Simulation summary

Within r2SCAN+U, KDy2NiO5 (space group P2_1/c) is found to have a crystallographic density D_x of 7.22 g/cm^3.
RaCa2Bi2 (space group Pnma) was studied in r2SCAN+rVV10, where its crystallographic density D_x equals 6.57 g/cm^3, its energy above the convex hull of competing phases equals 91 meV/atom and its cohesion energy equals 3.24 eV atom⁻¹.
Within r2SCAN meta-GGA, LaPtSn (space group I41md) is found to have a crystallographic density D_x of 9.60 g/cm^3, an energy above the convex hull of competing phases of 74 meV/atom, a cohesion energy of 5.38 eV atom⁻¹ and a density of states at the Fermi level of 0.64 per eV per atom.
Within r2SCAN+rVV10, Ba2NiF6 (space group I4/mmm) is found to have a crystallographic density D_x of 5.67 g/cm^3, an energy above the convex hull of competing phases of -15 meV/atom and a cohesion energy of 5.24 eV atom⁻¹.
NaCuCr2S4 (space group Ima2) was studied in r2SCAN meta-GGA, where its crystallographic density D_x equals 3.91 g/cm^3 and its cohesion energy equals 3.94 eV atom⁻¹.
Co3V2O10 (space group R-3m) was studied in r2SCAN meta-GGA, where its crystallographic density D_x equals 3.76 g/cm^3, its energy above the convex hull of competing phases equals 129 meV/atom, its cohesion energy equals 5.15 eV atom⁻¹ and its density of states at the Fermi level equals 0.08 per eV per atom.
Cs3LiPb4 (space group Cmcm) was studied in DFT (PBE), where its crystallographic density D_x equals 5.54 g/cm^3, its energy above the convex hull of competing phases equals 72 meV/atom and its cohesion energy equals 2.14 eV atom⁻¹.
Within DFT (PBE), LiTl3SiS4 (space group R3m) is found to have a crystallographic density D_x of 5.26 g/cm^3, an energy above the convex hull of competing phases of 96 meV/atom and a cohesion energy of 3.32 eV atom⁻¹.
Within DFT (PBE), Mg3Zr2Sb3 (space group P6_3/mcm) is found to have a crystallographic density D_x of 5.39 g/cm^3, an energy above the convex hull of competing phases of 133 meV/atom, a cohesion energy of 3.47 eV atom⁻¹ and a density of states at the Fermi level of 0.58 per eV per atom.
Ca9Ag4Si5 (space group P4/mmm) was studied in r2SCAN meta-GGA, where its crystallographic density D_x equals 3.09 g/cm^3, its energy above the convex hull of competing phases equals 164 meV/atom, its cohesion energy equals 3.29 eV atom⁻¹ and its density of states at the Fermi level equals 0.37 per eV per atom.
Within r2SCAN meta-GGA, Bi2Ge2O7 (space group P-1) is found to have a crystallographic density D_x of 6.94 g/cm^3, an energy above the convex hull of competing phases of 40 meV/atom and a cohesion energy of 4.52 eV atom⁻¹.
LuAuGe (space group P6_3mc) was studied in r2SCAN meta-GGA, where its crystallographic density D_x equals 12.35 g/cm^3, its energy above the convex hull of competing phases equals -66 meV/atom, its cohesion energy equals 4.70 eV atom⁻¹ and its density of states at the Fermi level equals 0.107 per eV per atom.
Within r2SCAN+rVV10, Tc3S2Br5 (space group R3) is found to have a crystallographic density D_x of 4.40 g/cm^3, an energy above the convex hull of competing phases of 32 meV/atom and a cohesion energy of 3.95 eV atom⁻¹.
Within r2SCAN+rVV10, lithium metaborate (LiBO2) (space group I-42d) is found to have a crystallographic density D_x of 2.92 g/cm^3, an energy above the convex hull of competing phases of -42 meV/atom and a cohesion energy of 6.01 eV atom⁻¹. When LiBO2 (P21/c) is measured, the density is 2.223 g/cm³ (298 K).
Within r2SCAN meta-GGA, PaRh6GaAs3 (space group P-6m2) is found to have a crystallographic density D_x of 11.10 g/cm^3, a cohesion energy of 5.28 eV atom⁻¹ and a density of states at the Fermi level of 0.489 per eV per atom.
Within r2SCAN+rVV10, InSiSe3 (space group P2_1/c) is found to have a crystallographic density D_x of 5.00 g/cm^3, an energy above the convex hull of competing phases of 61 meV/atom and a cohesion energy of 3.67 eV atom⁻¹.
Within r2SCAN+U, Sr2Ca2NiO5 (space group C2/m) is found to have a crystallographic density D_x of 4.64 g/cm^3 and an energy above the convex hull of competing phases of 124 meV/atom.
Within r2SCAN meta-GGA, NaMn3B2O9 (space group C2/m) is found to have a crystallographic density D_x of 4.00 g/cm^3, an energy above the convex hull of competing phases of 132 meV/atom, a cohesion energy of 5.37 eV atom⁻¹ and a density of states at the Fermi level of 0.19 per eV per atom.
La2Au (space group Pnma) was studied in r2SCAN+rVV10, where its crystallographic density D_x equals 8.78 g/cm^3, its energy above the convex hull of competing phases equals -18 meV/atom, its cohesion energy equals 4.70 eV atom⁻¹ and its density of states at the Fermi level equals 0.89 per eV per atom.
Within r2SCAN+D4, (NS2Cl4)2(SO4) (space group P1) is found to have a crystallographic density D_x of 2.16 g/cm^3.
Within r2SCAN+U+rVV10, NbV2Cl7 (space group C2/m) is found to have a crystallographic density D_x of 3.24 g/cm^3.
alpha-cadmium diphosphide was studied in DFT (PBE), where its crystallographic density D_x equals 4.03 g/cm^3, its energy above the convex hull of competing phases equals -55 meV/atom and its cohesion energy equals 2.72 eV atom⁻¹. When it is measured, the density is 4.19 g/cm³ (α, single crystal, directly measured density).
TaMnCo2 (space group P3m1) was studied in r2SCAN meta-GGA, where its crystallographic density D_x equals 11.44 g/cm^3, its energy above the convex hull of competing phases equals 169 meV/atom, its cohesion energy equals 5.28 eV atom⁻¹ and its density of states at the Fermi level equals 0.73 per eV per atom.
Within r2SCAN+rVV10, Tl2HgTe2 (space group P2_1/c) is found to have a crystallographic density D_x of 8.11 g/cm^3, an energy above the convex hull of competing phases of 65 meV/atom and a cohesion energy of 2.30 eV atom⁻¹.